First-principles data

Calculations on the (001) surface of TiNi4P2 in P42/mnm (5.3 Å film) with SOGGA yield a work function of 4.64 eV.
With r2SCAN, we obtain for NiAgCu4Al2(11-20) surface in No. 160 (film 6.2 angstroms in thickness) a work function of 4.70 eV.
With HSE12s+SOC, we obtain for a thin (0001)-oriented layer of InSn3 (t ≈ 11 Å, outermost In atoms replaced with Al) a work function of 4.16 eV.
Calculations on Y3AlN(110) surface in No. 63 (film 13.6 angstroms in thickness) with r2SCAN+SOC yield a work function of 2.79 eV.